We ran HSE06+D3 on Ag$_2$PdO$_2$ in Immm, #71 and found that its calculated band gap is 1.11 eV. When Cu$_2$AuNbTe$_4$ in P$\bar{4}$2m, #111 is calculated with DD-r2SCANH with spin-orbit coupling, the calculated band gap is 1.25 eV.